Calculations on the complex formed by a N vacancy defect and H in an interstitial position in β-trisilicon tetranitride (charge +2, Cs symmetry, local vibrational mode: the only one) with DFT (r2SCAN) yield a fractional contribution of the defect's hydrogen atom to the kinetic energy of the mode of 0.69, a kinetic energy distribution (KED) fraction for one nitrogen atom in the vicinity of the defect of 0.06 and an inclination to the c axis of the motion of the hydrogen atom in the defect of 90 degrees.
With r2SCAN + Boltzmann transport with electron-phonon scattering, we obtain for epsilon-TiH2 (I4/mmm) (remark: this method missed its lab check) a ρ_ph along the a axis at 295 K of 24.2 μΩ-cm, a c-axis phonon-limited resistivity at 295 K of 22.9 μΩ-cm, a 295 K lattice-scattering resistivity ρ_ph (harmonic mean over the three principal axes) of 23.7 μΩ-cm and an electron mean free path λ at 295 K, from the ρλ product and the phonon-limited resistivity of 6.50 nm.